DFT results

We ran RPBE//rev-vdW-DF2 on the reaction MoCp(CO)2(NO)* → MoCp(CO)2* + NO* on Mo(321) precovered with 1.8 (Cp) per nm² (1.67 nm² of surface per periodic cell) (remark: the saddle has no imaginary mode on a rigid slab) and found that its transition-state energy referenced to the vapor-phase reactant is -1.14 eV.